Calculated properties

## Hf3ZrCN (space group Amm2), (010) facet, 15.1 Å film
GGA-PBEsol results
E_vac − EF: 3.4 eV

## β-FeB (space group Pnma), (001) surface, 4.0 Å film
GGA-PBEsol results
E_vac − EF: 4.9 eV
expt.: FeB (Pnma): work function 3.6 eV

## FeSb2, (010) film, about 13 Å thick
DFT-LDA results
remark: doubtful
E_vac − EF: 4.8 eV

## RhCo, (100)-oriented slab, about 8 Å thick ({0001} on the underlying hexagonal axes), with Ru for the outermost Co
r²SCAN results
remark: doubtful
E_vac − EF: 5.2 eV

## ThNiIn (space group P-62m), (10-10) facet, 6.3 Å film
r²SCAN results
E_vac − EF: 3.0 eV

## MnFeAl2Sn2 (space group P-4m2), (001) facet, 6.0 Å film
GGA-PBE results
E_vac − EF: 4.5 eV

## AlB2-type MgB2, (11-20) facet, 6.1 Å film
DFT-LDA results
E_vac − EF: 4.6 eV

## ScTaFe2 (space group Fm-3m), (110) facet, 8.6 Å film
r²SCAN results
remark: doubtful
E_vac − EF: 4.3 eV

## Ge3C (space group P3m1), (11-20) facet, 9.1 Å film
GGA-PBE results
E_vac − EF: 4.3 eV

## Ru2PtNi2Al5 (space group P4/mmm), (110) facet, 6.4 Å film
r²SCAN results
E_vac − EF: 4.8 eV

## AuAg2 (space group P-3m1), (0001) surface, 7.2 Å film
revPBE results
E_vac − EF: 4.4 eV

## CoNiSi2 (space group Pmn21), (010) facet, 5.2 Å film
GGA-PBE results
E_vac − EF: 4.9 eV